Calculated properties

We ran r2SCAN+rVV10 on Cl$_5$Cs$_4$In in I4, #79 and found that its normalized first moment of the occupied Cl 3p projected density of states about the VBM is -2.03 eV.

When GeK$_2$Se$_4$ in P2$_1$/c, #14 is calculated with r2SCAN+rVV10, the normalized first moment of the occupied Se 4p projected density of states about the VBM is -1.82 eV.